the aqueous reaction HF + GeCl(OH)2(OGeH3) → GeH3(OH) + GeFCl(OH)2, undissociated molecules at 1 mol/L in pure water, no explicit solvent by DLPNO-CCSD(T)/CBS//B3LYP-D4 plus ωB97M-V/SMD solvation (remark: checked against only a few measurements; the continuum hydrates HF too weakly) → ΔG at 25 °C -13.1 kJ/mol
In-Ga-Zn oxide (amorphous, 1:2:1 metal atomic ratio), O atom (bonded to 2 In and 2 Ga; 2.45 Å from the defect) at an O vacancy holding one H (charge +1; as H on metal; the missing O was bonded to 1 In and 2 Ga; nearest metals Ga at 1.8 Å, In at 1.9 Å, Ga at 2.2 Å, Ga at 3.6 Å and Ga at 3.7 Å) by DFT-r2SCAN (remark: such values missed their lab check; a learned potential made the glass; includes a lasting rearrangement of the glass; the sign means little, as η is near 1) → ¹⁷O quadrupolar coupling constant C_Q -4.16 MHz, electric-field-gradient (EFG) asymmetry η 0.92
amorphous InGaZnO4 with a low mass density of 5.53 g cm⁻³, Ga atom (bonded to 4 O; to 5 O without the defect; 3.74 Å from the defect) at an O vacancy holding one H (charge -1; as H on metal; the missing O was bonded to 2 In, 1 Ga and 1 Zn; nearest metals Zn at 1.6 Å, In at 2.0 Å, In at 2.7 Å, Ga at 3.3 Å and Zn at 3.4 Å) by DFT-r2SCAN (remark: such values missed their lab check; a learned potential made the glass; metals trap two of the electrons, and in HSE06 such forms are almost never as stable as charge +1; includes a lasting rearrangement of the glass) → ⁷¹Ga quadrupole coupling constant (C_Q) 32.1 MHz, electric-field-gradient (EFG) asymmetry η 0.35
molybdenum [Im-3m], substrate-free layer, 1.12 nm thick, parallel to the (110) plane, 5-layer slab by PBEsol on rescaled r2SCAN geometries (remark: this method missed its lab check on elements' work functions) → Φ 4.60 eV
W(110) (bare) against a-Si3N4 terminated by NH2 at 4.3 per nm² and NH at 4.3 per nm², initial uptake of WCl5 after the inhibitor aniline (100 Pa; a full layer wherever it stays), partial pressure of the precursor: 10 Pa by transition-state theory on optB88-vdW//r2SCAN+rVV10 (no better than guessing on published processes) (remark: r2SCAN+rVV10 missed its lab check on sticking probabilities; first steps on ideal surfaces, not a film's selectivity; one patch of a glass that a learned potential made; the slab has a lower form; this approach missed its lab check on selectivity; uptake on W(110) may be too high) → log10 of the ratio of the uptake rate on W(110) to that on Si3N4 at 250 °C 0.0, log10 of the ratio of the uptake rate on W(110) to that on Si3N4 at 400 °C 0.0, log10 of the ratio of the uptake rate on W(110) to that on Si3N4 at 550 °C 0.0
antipolar orthorhombic (Pbca) ZrO2 doped with 6.25 cat.% Sr, charge-compensated by oxygen vacancies on 3.12% of the O sites, cell and ions relaxed to zero stress, single Zr30Sr2O62 SQS cell by r2SCAN+rVV10 → crystal volume per cation-sublattice site 34.27 Å3
nitrogen substituted on the oxygen site at the 180° domain wall on (100) in ferroelectric Pca2_1 HfO2, wall without tetragonal-mode reversal or polar-layer shift, one q = -1 defect per 51 Å² of wall, located at (0.25, 0.75, 0.25) in the non-polar parent cell, 3-fold O site by r2SCAN+rVV10 (remark: not checked against measurements; uncorrected for its images' field, which can attract the wall) → magnitude of the defect energy difference between the two domains 0.003 eV
diamond cubic Si [Fd-3m], B on Si's site next to Pt on Si's site, charge 0, spin 1/2, about C3v symmetry, nucleus: B with 3 Si at 2.06 to 2.07 Å and 1 Pt at 2.16 Å, part of the defect and with the most spin by DD-PBE0 on HSE06 geometries → ¹¹B isotropic HFCC 16.9 MHz, A_dip(¹¹B) (A∥ = A_iso + 2A_dip) 14.1 MHz, ¹¹B quadrupolar coupling constant C_Q 0.20 MHz, spin-up minus spin-down electron count in the atom's Voronoi cell 0.231 electrons
molybdenum phosphide [P-6m2], vacancy-mediated migration of Ru, replacing molybdenum, paired with a vacancy on the Mo sublattice, rich limits from elemental solids or vacancy formation energy falling to zero, secondary compounds ignored by RPBE on r2SCAN geometries (remark: the same calculation in r2SCAN missed its lab check; a structure wasn't relaxed in its final electronic state; a saddle isn't fully relaxed; diffusion in real samples may be far faster) → diffusion activation energy at the equilibrium vacancy concentration under Mo-rich conditions 5.65 eV, diffusion activation energy at the equilibrium vacancy concentration under P-rich conditions 4.40 eV
reaction Rh(C2H4)2(Cp)* → Rh(cyclo[CCHCHCHCH])(C2H4)2* + H* on Rh(111) precovered with 10.2 O per nm², in-plane cell area 1.57 nm² by harmonic transition-state theory on rev-vdW-DF2 (remark: this method missed its lab check on clean surfaces' barriers; includes a transfer of charge that depends on the cell, and is probably overstated; may be too fast, as any rise to the separated fragments isn't counted) → log10 k_fwd (s⁻¹) at 200 °C 8.5, log10 k_fwd (s⁻¹) at 300 °C 9.2, log10 k_fwd (s⁻¹) at 400 °C 9.8
bare Ru(0001), reaction [C4H9N]H* + Ru(EtCp)2 → [C4H9N]Ru(EtCp)* + EtCpH (Ru(EtCp)2 = bis(ethylcyclopentadienyl)ruthenium) at a full inhibitor layer of butylamine (bound by BuNH2 → C4H10N* + ½ H2; 2.5 per nm²), 1.57 nm² cell by rev-vdW-DF2//r2SCAN+rVV10 (remark: not checked against measurements; the separated products may be too high) → reaction energy including product desorption, relative to the separated reactants 2.38 eV
gas-phase reaction HF + Si(OH)3(Si(OH)3) → SiH(OH)3 + SiF(OH)3, second reactant: a molecular model of an oxygen vacancy, which is an Si-Si bond; surface modeled: silica by transition-state theory with Eckart tunneling on PW6B95-D3(BJ)//ωB97X-D3(BJ) (remark: not checked against measurements) → base-10 logarithm of the limiting high-pressure rate constant k_∞ in cm³ molecule⁻¹ s⁻¹ at 100 °C -27.8, base-10 logarithm of the limiting high-pressure rate constant k_∞ in cm³ molecule⁻¹ s⁻¹ at 200 °C -24.8, base-10 logarithm of the limiting high-pressure rate constant k_∞ in cm³ molecule⁻¹ s⁻¹ at 300 °C -22.9, base-10 logarithm of the limiting high-pressure rate constant k_∞ in cm³ molecule⁻¹ s⁻¹ at 400 °C -21.5